crystal & space group & system & functional & result & measured \\
\hline
monoclinic In$_{2}$Al$_{2}$N$_{3}$P & No. 8 & (010) facet, thickness t = 7.0 Å & RPBE+D3 & theoretical band gap 1.17 eV & - \\
B2 cesium hydride & - & - & PBE+D3(BJ) & theoretical smallest direct gap 2.684 eV & CsH (Fm-3m): band gap = 4.4 eV (at zero pressure) \\